Formula & System & Method & Remark & Core-level F 1s binding-energy shift (relative to F bonded to Xe in gaseous XeF2) [eV] \\
\hline
hydroxylated m-HfO$_2$(-111) with terminal and bridging OH coverages of 2.3 and 2.3 nm⁻² & F atom (bonded to Hf of the surface; accepting an H bond from O) of reacted XeF2 (split into Xe (on Hf) and 2 × F (on Hf)), surface concentration Γ = 0.76 nm⁻² & PBEsol ΔSCF on r2SCAN+rVV10 geometries & not checked against measurements; other products may be lower & -1.71 \\